Simulation summary

KSc2GaO5 (space group P63/mmc) by HSE06 => formation energy -2.8 eV per atom
tetragonal Be5PtTe6 (space group P42/mmc, #131) by r2SCAN => formation energy -0.4 eV per atom
KNbTe2 (space group P63/mmc) by r2SCAN => formation energy -0.8 eV per atom
trigonal Tl2ZnO2 (space group P3m1, #156) by rev-vdW-DF2 => formation energy -0.9 eV per atom
orthorhombic Ba4Bi2S (space group Pbam, #55) by r2SCAN+rVV10 => formation energy -1.4 eV per atom
rhombohedral TlCuF6 (space group R-3, #148) by r2SCAN+U => formation energy -1.8 eV per atom
monoclinic Rb4NaLu3Ta2O12 (space group P2, #3) by r2SCANh => formation energy -2.9 eV per atom
Mn2RhO6 (space group P42/mnm) by r2SCAN+U => formation energy -1.5 eV per atom